Computed values

cubic ZnMgSc<sub>4</sub>S<sub>8</sub> in F-43m
functional: GGA-PBE
remark: doubtful: it includes the strain energy of another functional's geometry
energy of mixing ΔE<sub>mix</sub> (reference states: Sc<sub>2</sub>ZnS<sub>4</sub> and Sc<sub>2</sub>MgS<sub>4</sub>, both in space group Fd-3m): 2.446 meV per atom